Simulation summary

When Al4Ga4Se7Te [P3m1] ((0001)-plane biaxial strain: +0.75%) is calculated with rev-vdW-DF2, the volume is 26.0 Å³ per atom. We ran PBEsol on As3Ga5NP [Cm] (at 2 GPa) and found that its volume is 19.0 Å³ per atom. We ran mBEEF on CaCoGe [P4/nmm] (remark: doubtful: it relaxed to a cell whose proportions differ from the given one's by over 8%) and found that its volume is 20.0 Å³ per atom. When AlCoNbNi [P4/nmm] is calculated with SevenNet-l3i5 (machine-learned potential), the volume is 13.3 Å³ per atom.